## outward N diffusion step at the TiSi(210) surface terminated by Si and Ti, axes b < c < a, the most weakly bound atom of an adsorbed layer of 5.1 N atoms/nm² (5 per cell), with the others left on the surface, from its most stable site up to 2.15 Å deep to that on the surface
RPBE + harmonic transition-state theory on rescaled rev-vdW-DF2 geometries and vibrations results
remark: not checked against measurements
base-10 logarithm of the rate constant in s⁻¹ at 200 °C: 4.4
base-10 logarithm of the rate constant in s⁻¹ at 300 °C: 5.9
base-10 logarithm of the rate constant in s⁻¹ at 400 °C: 6.9